DFT results

- P4/mmm TiAlN2(001) [rock salt (100)] on R-3m NaHF2(11-20): r2SCAN+rVV10 (remark: this method failed a lab check: work of separation) work of separation 1.16 J/m²
- Ti$_3$Se$_4$ (10$\bar{1}$0) on top of Ga$_7$Te$_{10}$ (01$\bar{1}$2): r2SCAN+rVV10 (remark: this method failed a lab check: work of separation) work of separation 1.05 J/m²